Within LAK on r²SCAN geometries, F-43m ZnSe with [Na_Zn] = 1.4×10²¹ cm⁻³ (6.25% of Zn sites) (without spin-orbit coupling, periodic arrangement of neutral dopant atoms, undoped bulk r2SCAN cell dimensions) (remark: not checked against measurements) is found to have a hole–dopant scattering potential (rms matrix element × cell volume) for states 0.78 Å⁻¹ apart and 0.21 eV from the band edge of 51 eV Å³.